Calculated properties

Task: estimate the r2SCAN+rVV10 result for glassy 57.5TiO2-27.6SiO2-7.5La2O3-7.5Nb2O5 (mol%) (remark: a learned potential made the glass; this method failed its lab check; its conductivities tend to be low).
Answer: kAF (T = 300 K) 0.880 W/m·K and thermal diffusivity α at 300 K 0.383 mm²/s

Q: What does r2SCAN+rVV10 give for amorphous Si39Ge26Te35 (remark: a learned potential made the glass)?
A: The cv (harmonic, 100 K) is 0.195 J g⁻¹ K⁻¹, the cv (harmonic, 150 K) is 0.244 J g⁻¹ K⁻¹, the cv (harmonic, 200 K) is 0.273 J g⁻¹ K⁻¹, the cv (harmonic, 250 K) is 0.291 J g⁻¹ K⁻¹, the cv (harmonic, 300 K) is 0.303 J g⁻¹ K⁻¹ and the cv (harmonic, 400 K) is 0.316 J g⁻¹ K⁻¹.